Relaxed structures from a DFT study of these cases:
- an As vacancy with added 2 H near the interface of Al2O3 on Ga-terminated GaAs(001)
- an As vacancy near the interface of Al2O3 on Ga-terminated GaAs(001)

They can include metastable forms and reference structures, such as a clean host or a free molecule. Learned potentials proposed many of the starting structures, and made any amorphous part.

A periodic cell (Al56As47Ga56H4O95, charge +1), relaxed in r2SCAN:
258
Lattice="11.3358 0 0 0 11.3358 0 -0.0466 0.1965 31.2178" pbc="T T T"
Ga 8.656 8.69 0.16
Ga 2.568 8.813 0.244
Ga 8.161 2.729 0.264
O 1.73 4.084 0.254
Ga 5.784 5.489 0.336
Ga 0.12 11.245 0.316
Ga 5.264 0.462 0.495
Ga 2.854 2.896 0.991
As 9.808 4.28 1.385
As 1.251 7.142 1.476
As 7.053 7.256 1.484
As 4.094 10.048 1.709
As 9.882 10.049 1.74
As 1.325 1.324 1.914
As 6.959 1.449 1.878
As 4.359 4.431 1.965
Ga 8.447 5.727 2.912
Ga 11.208 2.952 2.991
Ga 2.68 5.831 3.039
Ga 11.281 8.522 3.049
Ga 5.595 8.59 3
Ga 8.436 0.03 3.199
Ga 5.69 2.951 3.333
Ga 2.769 11.335 3.295
As 1.313 4.335 4.449
As 9.834 7.11 4.442
As 9.832 1.551 4.509
As 4.148 7.215 4.466
As 6.981 9.942 4.527
As 4.187 1.493 4.612
As 7.122 4.421 4.567
As 1.306 9.911 4.581
Ga 11.241 0.083 5.907
Ga 2.719 2.931 5.931
Ga 11.252 5.734 5.896
Ga 5.573 5.784 5.889
Ga 8.422 8.517 5.899
Ga 5.604 0.055 5.976
Ga 8.458 2.942 5.972
Ga 2.763 8.562 5.973
As 4.169 4.348 7.317
As 9.83 9.975 7.306
As 1.317 1.487 7.351
As 7.022 1.502 7.351
As 9.866 4.342 7.379
As 1.329 7.139 7.352
As 6.984 7.157 7.355
As 4.163 9.992 7.383
Ga 8.441 0.063 8.729
Ga 5.566 2.904 8.737
Ga 11.247 8.581 8.749
Ga 2.735 0.073 8.779
Ga 11.249 2.899 8.777
Ga 2.763 5.746 8.753
Ga 8.414 5.746 8.764
Ga 5.574 8.571 8.781
As 1.341 4.327 10.148
As 7.021 10.006 10.147
As 4.16 1.491 10.181
As 9.837 1.451 10.194
As 6.991 4.31 10.162
As 4.143 7.171 10.203
As 9.819 7.184 10.185
As 1.319 9.978 10.211
Ga 11.264 5.747 11.543
Ga 11.273 0.077 11.641
Ga 2.711 2.903 11.565
Ga 8.392 2.872 11.566
Ga 5.597 5.752 11.566
Ga 8.376 8.593 11.595
Ga 5.575 11.357 11.554
Ga 2.722 8.57 11.665
As 4.12 4.345 12.921
As 9.88 4.268 12.913
As 6.9 1.492 13.03
As 6.971 7.185 12.989
As 4.219 9.973 13.018
As 1.355 1.508 13.063
As 1.264 7.118 13.069
As 9.824 9.97 13.092
Ga 8.504 5.752 14.216
Ga 8.63 0.372 14.277
Ga 2.895 0.136 14.411
Ga 5.414 2.942 14.395
Ga 2.772 5.705 14.423
Ga 11.273 2.973 14.456
Ga 5.56 8.536 14.519
Ga 11.293 8.611 14.552
H 6.531 9.403 15.367
As 6.926 4.465 15.501
As 1.582 9.977 15.778
As 1.435 4.241 15.925
As 9.833 6.965 15.864
As 3.997 7.186 15.872
As 4.125 1.617 16.003
As 9.828 1.614 15.985
H 7.065 11.011 16.662
Ga 0.185 0.134 16.992
Ga 8.181 3.194 17.027
Ga 5.518 5.735 17.034
Ga 5.924 0.55 17.241
Ga 0.311 5.936 17.236
Ga 2.384 2.675 17.621
Ga 2.694 8.567 17.658
Ga 8.548 6.483 17.868
O 0.984 7.635 17.878
O 6.985 2.091 18.009
H 4.968 4.614 18.014
O 6.724 6.858 18.018
O 1.269 1.19 18.188
O 8.849 4.522 18.253
O 11.185 10.279 18.414
O 4.395 8.351 18.619
O 4.842 11.241 18.629
Al 11.148 8.568 18.835
O 0.045 5.119 18.888
O 2.814 3.862 19.014
O 9.614 7.569 19.047
O 2.384 9.954 19.176
Al 5.864 7.579 19.517
Al 1.138 11.238 19.534
Al 10.066 4.066 19.639
Al 7.348 2.355 19.71
Al 4.078 9.698 19.773
O 9.093 2.423 20.024
Al 5.126 0.752 20.09
Al 4.375 4.058 20.078
Al 1.419 4.777 20.121
O 6.401 3.804 20.186
O 4.949 6.032 20.232
O 6.846 0.752 20.34
O 0.309 3.204 20.332
O 1.925 6.629 20.297
O 6.094 9.31 20.402
O 7.365 6.931 20.453
O 0.045 8.651 20.621
O 4.346 2.228 20.677
Al 8.924 7.661 20.705
O 10.869 11.363 20.66
O 9.059 4.952 20.901
Al 7.231 5.23 20.887
O 1.855 0.869 20.981
Al 3.504 6.695 21.059
O 8.783 9.387 21.053
Al 9.721 1.249 21.187
O 3.881 8.435 21.158
Al 7.344 10.479 21.174
O 4.251 10.995 21.169
O 3.09 4.665 21.279
Al 0.628 7.115 21.428
Al 0.9 2.215 21.621
O 0.315 5.334 21.629
Al 10.435 9.894 21.553
Al 3.368 1.196 21.839
O 8.576 0.33 22.112
O 9.908 7.157 22.138
Al 5.038 9.281 22.26
Al 10.029 5.27 22.434
O 10.728 1.906 22.517
O 6.79 5.246 22.59
O 2.182 2.725 22.782
O 6.5 10.347 22.804
O 3.567 6.563 22.927
Al 3.005 4.475 23.038
O 1.078 7.693 23.047
O 6.06 7.884 23.042
O 6.69 2.133 23.249
O 9.033 3.869 23.322
O 10.801 9.77 23.273
Al 5.399 6.201 23.36
O 4.014 0.845 23.452
Al 7.246 3.811 23.548
O 4.652 4.38 23.627
O 3.751 9.405 23.61
Al 7.694 0.345 23.703
Al 10.682 7.604 23.849
Al 2.67 7.924 23.824
Al 9.856 2.447 23.963
O 10.687 5.808 24.054
Al 7.172 8.839 24.106
O 1.51 0.696 24.261
Al 5.365 1.612 24.275
O 8.299 10.176 24.493
Al 0.401 10.677 24.472
Al 3.103 10.896 24.463
Al 1.559 2.564 24.608
O 2.05 4.423 24.554
O 8.782 7.795 24.704
O 8.784 1.381 24.802
O 11.173 3.063 24.93
O 1.788 9.697 25.025
O 5.303 6.294 25.105
O 6.457 0.479 25.183
O 6.826 4.221 25.184
Al 5.02 4.452 25.43
Al 10.871 4.771 25.42
O 4.702 2.641 25.516
O 2.331 7.178 25.488
Al 9.497 9.388 25.51
O 11.039 8.201 25.557
O 6.146 8.958 25.631
O 10.622 10.786 25.823
O 4.012 11.398 25.936
Al 2.249 5.449 26.023
Al 1.349 8.473 26.244
O 9.394 5.125 26.334
Al 7.814 1.141 26.4
O 2.041 2.299 26.371
Al 5.865 7.34 26.368
Al 5.667 10.526 26.379
Al 8.958 7.095 26.513
Al 3.72 1.732 26.608
Al 7.616 4.562 26.745
O 3.756 4.852 26.653
O 0.635 5.205 26.743
O 7.342 6.503 26.848
O 7.937 2.769 27.023
O 8.879 8.915 27.094
O 4.615 7.23 27.597
Al 10.556 11.092 27.555
O 6.704 11.487 27.596
O 9.094 0.688 27.792
Al 0.873 2.301 27.774
O 6.042 4.514 27.802
O 2.096 9.017 27.766
O 4.835 9.834 27.849
O 0.717 0.556 28.023
O 10.678 3.158 27.984
O 9.963 6.919 27.988
Al 10.401 5.17 28.104
O 4.354 1.668 28.227
Al 4.501 5.533 28.272
Al 9.02 2.634 28.421
Al 3.751 8.532 28.404
O 11.016 9.697 28.506
O 8.613 4.507 28.728
Al 9.661 8.55 28.768
Al 4.814 11.3 28.788
Al 1.427 10.35 28.929
O 1.867 2.842 29.12
O 3.014 5.4 29.11
Al 7.69 11.448 29.215
Al 6.94 4.846 29.297
O 3.02 11.288 29.307
Al 3.137 1.719 29.543
O 0.089 5.335 29.589
O 5.67 6.018 29.739
O 8.426 9.836 29.707
Al 1.709 4.578 29.798
O 8.283 1.839 29.871
O 3.525 8.486 30.083
O 6.009 11.44 30.083
H 10.767 0.943 30.392
O 9.778 7.718 30.468
O 1.166 10.131 30.71
O 6.901 4.212 30.93
O 3.941 1.968 31.065
Ga 10.85 6.253 31.145

A periodic cell (Al56As47Ga56H4O95, charge -3), relaxed in r2SCAN:
258
Lattice="11.3358 0 0 0 11.3358 0 -0.0466 0.1965 31.2178" pbc="T T T"
O 1.719 4.077 0.239
Ga 8.66 8.703 0.156
Ga 2.575 8.831 0.231
Ga 8.161 2.752 0.262
Ga 5.794 5.504 0.32
Ga 0.13 11.261 0.308
Ga 5.267 0.48 0.491
Ga 2.856 2.909 0.989
As 9.81 4.301 1.372
As 1.26 7.163 1.463
As 7.061 7.267 1.47
As 4.096 10.067 1.697
As 9.891 10.067 1.725
As 1.331 1.335 1.908
As 6.96 1.47 1.871
As 4.363 4.45 1.948
Ga 8.457 5.748 2.923
Ga 11.213 2.971 2.993
Ga 2.69 5.853 3.044
Ga 5.609 8.613 2.993
Ga 11.293 8.541 3.054
Ga 8.444 0.047 3.195
Ga 5.692 2.975 3.34
Ga 2.778 11.355 3.304
As 1.32 4.356 4.436
As 9.846 7.132 4.438
As 4.163 7.239 4.447
As 9.837 1.568 4.494
As 6.994 9.959 4.511
As 4.193 1.517 4.613
As 7.129 4.444 4.565
As 1.316 9.93 4.582
Ga 11.245 0.108 5.925
Ga 5.588 5.822 5.908
Ga 11.267 5.755 5.912
Ga 8.439 8.55 5.916
Ga 5.621 0.076 5.984
Ga 2.727 2.961 5.95
Ga 8.469 2.954 5.983
Ga 2.788 8.583 5.984
As 1.324 1.512 7.348
As 7.033 1.52 7.349
As 4.18 4.386 7.314
As 1.353 7.162 7.343
As 9.84 10.007 7.318
As 9.877 4.358 7.37
As 7.001 7.196 7.357
As 4.188 10.012 7.378
Ga 2.742 0.085 8.789
Ga 8.439 0.088 8.777
Ga 11.249 2.916 8.807
Ga 5.591 2.952 8.753
Ga 2.786 5.788 8.79
Ga 8.418 5.755 8.78
Ga 5.609 8.62 8.825
Ga 11.291 8.616 8.772
As 4.174 1.519 10.138
As 1.36 4.348 10.148
As 9.852 7.191 10.14
As 9.83 1.494 10.213
As 6.999 4.343 10.181
As 4.178 7.212 10.223
As 1.353 10.011 10.231
As 7.036 10.041 10.2
Ga 5.597 0.147 11.615
Ga 2.743 2.909 11.566
Ga 8.353 2.878 11.643
Ga 5.644 5.816 11.633
Ga 11.283 5.778 11.559
Ga 8.463 8.586 11.62
Ga 2.809 8.642 11.728
Ga 11.228 11.405 11.674
As 4.136 4.343 12.928
As 9.874 4.326 12.924
As 1.318 1.561 13.023
As 1.326 7.145 13.04
As 6.96 7.312 13.036
As 6.99 1.468 13.115
As 9.779 10.038 13.083
As 4.288 10.073 13.091
Ga 8.461 5.83 14.199
Ga 2.841 0.215 14.396
Ga 5.478 2.94 14.396
Ga 2.729 5.646 14.435
Ga 11.27 8.644 14.434
Ga 11.199 2.949 14.469
Ga 7.998 10.994 14.742
Ga 5.924 9.084 14.871
As 7.02 4.456 15.567
As 4.245 7.131 15.551
As 9.781 1.367 15.698
As 9.778 7.154 15.808
As 1.58 9.957 15.764
As 1.27 4.339 15.959
As 4.12 1.642 16.061
Ga 8.355 2.946 16.818
Ga 4.66 10.499 16.816
Ga 0.145 0.16 16.946
Ga 5.711 5.903 17.019
Ga 2.874 8.102 17.239
Ga 0.068 6.053 17.292
H 6.176 1.636 17.394
Ga 2.312 2.693 17.529
Ga 8.413 8.178 17.55
H 8.033 9.683 17.678
O 6.993 1.922 17.842
O 6.707 7.303 17.898
O 1.105 7.591 17.882
H 5.014 4.973 18.108
O 1.23 1.23 18.184
O 11.052 10.435 18.426
O 8.644 3.694 18.469
O 4.13 8.21 18.706
O 4.393 10.881 18.683
O 11.182 5.068 18.885
O 9.813 7.868 18.896
Al 0.213 8.786 18.898
O 2.738 3.768 19.076
Al 7.46 2.47 19.499
Al 5.959 7.715 19.514
O 1.887 9.857 19.465
Al 0.963 11.376 19.558
Al 9.924 3.904 19.694
Al 3.58 9.529 19.794
Al 5.165 0.419 19.939
Al 1.258 4.704 19.995
Al 4.345 3.689 20.056
O 6.268 3.763 20.097
O 6.862 0.627 20.191
O 9.019 2.317 20.349
O 0.242 3.134 20.333
O 1.962 6.425 20.333
O 7.538 6.991 20.292
O 5.251 6.268 20.393
O 4.364 1.941 20.526
Al 9.103 7.671 20.525
O 6.104 9.277 20.49
O 0.059 8.54 20.709
Al 7.02 5.359 20.755
O 10.862 11.309 20.797
O 8.966 4.919 20.879
O 1.819 0.919 21.02
Al 3.608 6.559 21.001
O 8.814 9.353 21.087
O 3.711 8.357 21.227
Al 7.379 10.453 21.172
O 4.197 10.819 21.189
O 3.474 4.608 21.302
Al 9.7 1.151 21.357
Al 0.667 7.006 21.452
O 0.289 5.242 21.635
Al 10.46 9.79 21.593
Al 3.412 1.011 21.729
Al 0.881 2.253 21.682
O 9.917 7.118 22.107
O 8.523 0.254 22.203
Al 4.997 9.27 22.162
Al 9.948 5.261 22.376
O 6.76 5.25 22.532
O 10.745 1.855 22.631
O 2.111 2.854 22.811
O 6.465 10.324 22.829
O 3.569 6.468 22.94
Al 3.069 4.485 23.032
O 6.004 7.882 23.042
O 1.088 7.633 23.067
O 6.672 2.131 23.242
O 9.012 3.866 23.335
Al 5.412 6.187 23.339
O 10.772 9.71 23.34
O 3.978 0.872 23.413
Al 7.22 3.824 23.483
O 3.719 9.404 23.613
Al 7.63 0.356 23.729
O 4.689 4.313 23.692
Al 10.666 7.591 23.821
Al 2.708 7.876 23.754
Al 9.834 2.475 24.012
O 10.65 5.801 24.032
Al 7.101 8.898 24.051
Al 5.319 1.667 24.242
O 1.498 0.733 24.252
Al 3.075 10.903 24.444
Al 0.383 10.718 24.468
Al 1.549 2.62 24.59
O 2.075 4.469 24.574
O 8.233 10.203 24.554
O 8.784 7.817 24.684
O 8.748 1.4 24.831
O 11.163 3.089 24.975
O 5.316 6.284 25.099
O 1.75 9.762 25.06
O 6.4 0.516 25.184
O 6.855 4.223 25.16
Al 10.893 4.808 25.406
Al 5.047 4.451 25.459
O 2.367 7.212 25.475
Al 9.486 9.398 25.464
O 4.718 2.64 25.562
O 11.03 8.167 25.572
O 6.112 8.974 25.62
O 10.595 10.804 25.811
O 3.977 11.405 25.926
Al 2.27 5.488 26.016
Al 1.349 8.484 26.209
O 9.416 5.138 26.343
Al 5.873 7.352 26.341
Al 7.781 1.167 26.395
O 2.035 2.318 26.363
Al 5.639 10.546 26.351
Al 8.984 7.127 26.483
Al 3.7 1.729 26.603
Al 7.636 4.586 26.708
O 3.765 4.877 26.674
O 0.649 5.247 26.744
O 7.363 6.527 26.824
O 7.93 2.791 27.039
O 8.893 8.941 27.08
Al 10.533 11.095 27.538
O 4.629 7.252 27.588
O 6.68 11.507 27.592
O 9.074 0.696 27.797
Al 0.866 2.311 27.752
O 6.059 4.544 27.776
O 2.085 9.018 27.756
O 4.823 9.857 27.836
O 0.698 0.566 28.001
O 10.679 3.17 27.987
O 9.953 6.936 27.988
Al 10.409 5.194 28.09
O 4.348 1.686 28.22
Al 4.514 5.558 28.267
Al 9.021 2.655 28.424
Al 3.745 8.552 28.382
O 11.008 9.716 28.506
O 8.633 4.525 28.74
Al 9.655 8.565 28.754
Al 4.824 11.324 28.77
Al 1.417 10.361 28.907
O 1.863 2.853 29.102
O 3.048 5.401 29.142
Al 7.693 11.466 29.201
Al 6.956 4.866 29.276
O 3.013 11.303 29.282
Al 3.13 1.729 29.533
O 0.105 5.361 29.572
O 5.696 6.044 29.719
O 8.418 9.85 29.695
Al 1.715 4.587 29.788
O 8.284 1.853 29.869
O 3.528 8.499 30.063
O 6.01 11.458 30.073
H 10.787 0.96 30.377
O 9.783 7.738 30.455
O 1.172 10.146 30.689
O 6.89 4.214 30.901
O 3.94 1.982 31.049
Ga 10.857 6.271 31.138

A periodic cell (Al56As47Ga56H4O95, charge -2, net moment 1 μB), relaxed in r2SCAN:
258
Lattice="11.3358 0 0 0 11.3358 0 -0.0466 0.1965 31.2178" pbc="T T T"
O 1.719 4.081 0.246
Ga 8.662 8.707 0.158
Ga 2.578 8.833 0.233
Ga 8.164 2.753 0.265
Ga 5.797 5.511 0.325
Ga 0.132 11.264 0.312
Ga 5.269 0.482 0.489
Ga 2.859 2.911 0.986
As 9.813 4.304 1.379
As 1.261 7.165 1.468
As 7.063 7.275 1.48
As 4.101 10.07 1.702
As 9.891 10.07 1.731
As 1.334 1.34 1.913
As 6.961 1.472 1.874
As 4.364 4.453 1.949
Ga 8.459 5.752 2.924
Ga 11.217 2.976 2.995
Ga 2.692 5.856 3.042
Ga 5.61 8.619 3.002
Ga 11.294 8.546 3.054
Ga 8.445 0.053 3.197
Ga 2.781 0.023 3.304
Ga 5.694 2.98 3.337
As 1.323 4.362 4.443
As 9.848 7.138 4.443
As 9.839 1.573 4.499
As 4.162 7.243 4.452
As 6.996 9.969 4.524
As 4.196 1.523 4.614
As 7.13 4.448 4.567
As 1.318 9.935 4.584
Ga 11.247 0.111 5.92
Ga 2.73 2.964 5.949
Ga 5.589 5.827 5.903
Ga 11.268 5.761 5.913
Ga 8.442 8.553 5.919
Ga 5.619 0.087 5.99
Ga 8.47 2.961 5.98
Ga 2.786 8.587 5.981
As 1.324 1.515 7.347
As 4.18 4.396 7.315
As 1.352 7.169 7.349
As 9.844 10.013 7.323
As 7.033 1.536 7.358
As 9.877 4.362 7.373
As 7.002 7.197 7.359
As 4.187 10.014 7.381
Ga 2.742 0.089 8.783
Ga 8.441 0.096 8.771
Ga 11.253 2.922 8.8
Ga 5.589 2.97 8.756
Ga 2.786 5.792 8.787
Ga 8.421 5.761 8.777
Ga 5.612 8.624 8.82
Ga 11.287 8.618 8.775
As 4.168 1.532 10.131
As 1.36 4.354 10.148
As 9.85 7.191 10.148
As 9.832 1.502 10.209
As 6.997 4.364 10.195
As 4.182 7.215 10.223
As 1.354 10.015 10.235
As 7.042 10.044 10.197
Ga 5.6 0.161 11.58
Ga 2.74 2.918 11.561
Ga 8.368 2.898 11.633
Ga 11.285 5.779 11.559
Ga 8.46 8.587 11.617
Ga 11.232 0.083 11.665
Ga 5.636 5.835 11.656
Ga 2.802 8.628 11.721
As 4.141 4.336 12.934
As 9.868 4.34 12.931
As 1.31 1.573 13.019
As 1.329 7.138 13.047
As 6.982 1.485 13.085
As 6.963 7.342 13.067
As 9.81 10.016 13.073
As 4.264 10.115 13.054
Ga 8.463 5.841 14.218
Ga 2.821 0.229 14.39
Ga 5.49 2.947 14.401
Ga 2.735 5.639 14.436
Ga 11.172 2.933 14.464
Ga 11.294 8.631 14.46
Ga 8.002 11.001 14.604
Ga 5.871 9.181 14.804
As 4.247 7.154 15.546
As 7.025 4.459 15.575
As 9.751 1.332 15.703
As 9.786 7.154 15.82
As 1.612 9.96 15.775
As 4.101 1.65 16.046
As 1.26 4.322 15.958
Ga 8.34 2.93 16.828
Ga 4.777 10.579 16.796
Ga 0.144 0.141 16.949
Ga 5.719 5.928 17.016
Ga 0.059 6.035 17.306
Ga 2.857 8.071 17.254
H 6.13 1.721 17.4
Ga 2.296 2.692 17.548
Ga 8.428 8.19 17.563
H 8.057 9.701 17.642
O 6.975 1.912 17.845
O 6.714 7.329 17.89
O 1.098 7.58 17.878
H 5.011 5.005 18.09
O 1.216 1.227 18.179
O 11.048 10.424 18.424
O 8.654 3.676 18.467
O 4.423 10.88 18.638
O 4.129 8.225 18.668
O 11.185 5.056 18.891
O 9.814 7.863 18.902
Al 0.216 8.78 18.907
O 2.745 3.765 19.071
O 1.894 9.859 19.444
Al 7.456 2.454 19.512
Al 5.969 7.709 19.518
Al 0.958 11.372 19.564
Al 9.926 3.89 19.702
Al 3.585 9.525 19.779
Al 5.172 0.412 19.922
Al 1.259 4.7 20.015
Al 4.343 3.682 20.066
O 6.264 3.756 20.091
O 6.866 0.626 20.188
O 0.246 3.125 20.337
O 1.956 6.426 20.333
O 7.537 6.979 20.286
O 9.018 2.31 20.354
O 5.243 6.258 20.377
O 4.364 1.931 20.51
Al 9.1 7.661 20.533
O 6.111 9.276 20.474
O 0.068 8.542 20.712
Al 7.021 5.347 20.757
O 10.859 11.302 20.794
O 8.966 4.912 20.878
O 1.818 0.914 21.015
Al 3.604 6.553 21.005
O 8.814 9.344 21.089
O 3.725 8.351 21.199
Al 7.381 10.447 21.176
O 4.194 10.81 21.152
O 3.456 4.601 21.3
Al 9.7 1.144 21.364
Al 0.661 7.002 21.462
O 0.291 5.234 21.639
Al 10.459 9.785 21.599
Al 3.415 0.997 21.717
Al 0.881 2.244 21.692
O 9.925 7.109 22.103
O 8.52 0.245 22.203
Al 4.996 9.258 22.158
Al 9.947 5.25 22.383
O 6.758 5.242 22.53
O 10.743 1.846 22.636
O 2.109 2.849 22.816
O 6.458 10.317 22.821
O 3.563 6.471 22.934
Al 3.06 4.482 23.037
O 6.004 7.873 23.034
O 1.084 7.626 23.074
O 6.667 2.124 23.24
O 9.009 3.857 23.333
Al 5.408 6.18 23.34
O 10.773 9.707 23.343
O 3.982 0.853 23.396
Al 7.216 3.816 23.487
O 3.713 9.396 23.595
Al 7.63 0.351 23.732
O 4.685 4.32 23.684
Al 10.662 7.583 23.832
Al 2.7 7.871 23.768
Al 9.833 2.47 24.018
O 10.646 5.792 24.034
Al 7.099 8.889 24.05
Al 5.314 1.65 24.239
O 1.501 0.725 24.254
Al 3.075 10.894 24.438
O 8.232 10.194 24.548
Al 0.385 10.71 24.474
Al 1.547 2.615 24.597
O 2.074 4.466 24.58
O 8.787 7.81 24.684
O 8.745 1.394 24.834
O 11.162 3.085 24.978
O 5.31 6.282 25.099
O 1.754 9.748 25.057
O 6.4 0.51 25.185
O 6.847 4.216 25.162
Al 10.89 4.803 25.413
O 4.702 2.634 25.545
Al 5.039 4.446 25.454
O 2.366 7.206 25.483
Al 9.483 9.394 25.468
O 11.03 8.163 25.577
O 6.108 8.968 25.616
O 10.595 10.799 25.815
O 3.978 11.4 25.916
Al 2.27 5.481 26.026
Al 1.348 8.479 26.217
O 9.413 5.135 26.347
Al 5.869 7.347 26.343
Al 7.779 1.166 26.401
O 2.032 2.313 26.368
Al 5.638 10.539 26.351
Al 8.981 7.121 26.489
Al 3.697 1.723 26.599
Al 7.63 4.583 26.709
O 3.767 4.869 26.678
O 0.647 5.243 26.75
O 7.359 6.522 26.822
O 7.931 2.79 27.043
O 8.889 8.936 27.083
Al 10.532 11.092 27.543
O 4.628 7.248 27.593
O 6.678 11.504 27.595
O 9.072 0.693 27.804
Al 0.865 2.308 27.76
O 6.063 4.54 27.788
O 2.085 9.016 27.762
O 4.821 9.854 27.835
O 0.697 0.563 28.008
O 10.679 3.168 27.992
O 9.949 6.933 27.995
Al 10.407 5.19 28.097
O 4.348 1.682 28.216
Al 4.518 5.553 28.272
Al 9.021 2.655 28.429
Al 3.746 8.549 28.387
O 11.007 9.713 28.512
O 8.638 4.522 28.752
Al 9.655 8.562 28.757
Al 4.828 11.322 28.769
Al 1.418 10.36 28.911
O 1.864 2.851 29.108
O 3.054 5.395 29.15
Al 7.694 11.464 29.204
Al 6.962 4.868 29.284
O 3.017 11.301 29.287
Al 3.134 1.728 29.532
O 0.107 5.361 29.578
O 5.702 6.049 29.727
O 8.418 9.848 29.7
Al 1.717 4.585 29.793
O 8.286 1.854 29.876
O 3.531 8.498 30.069
O 6.011 11.458 30.076
H 10.785 0.965 30.386
O 9.783 7.737 30.463
O 1.174 10.149 30.697
O 6.897 4.223 30.914
O 3.942 1.983 31.05
Ga 10.859 6.272 31.139
